First-principles data

a CoNiAl2(0 0 1) slab (No. 4) (4.6 Å film) was studied in EAM (force field), where its surface energy equals 2.57 J/m².